{"formula": "LiAcHf₂N₄", "sg": "Cmcm, No. 63", "xc": "r2SCAN meta-GGA", "principal EFG component Vzz at the Hf site [×10²¹ V/m²]": -13.2, "quadrupole asymmetry parameter for hafnium": 0.72, "Hf quadrupolar coupling magnitude [MHz]": 1072, "frequency of the uppermost Hf NQR line [MHz]": 217}
{"formula": "CaAgZn₂Al₂", "sg": "P-3m1, No. 164", "xc": "r2SCAN meta-GGA", "principal EFG component Vzz at the Ca site [×10²¹ V/m²]": -0.21, "quadrupole asymmetry parameter for calcium": 0.00, "Ca quadrupolar coupling magnitude [MHz]": 0.205, "frequency of the uppermost Ca NQR line [MHz]": 0.044, "principal EFG component Vzz at the Ag site [×10²¹ V/m²]": 0.46, "quadrupole asymmetry parameter for silver": 0.00}